First-principles data

formula; system; theory; remark; N 1s core-level shift with respect to N bound to 2 C and Zr in gaseous Zr(NEtMe)4 [eV]
α-cristobalite SiO2(101) with 4.9 single silanols per nm²; "N atom (in C9H24N3Zr; bonded to 2 C and Zr; one of 3 alike) of the adsorbed product of the step O-H* + Zr(NEtMe)4 → O-Zr(NEtMe)3* + HNEtMe, coverage 0.61 per nm²"; PBEsol ΔSCF on r2SCAN+rVV10 geometries; "not checked against measurements; the product may have lower forms"; 0.26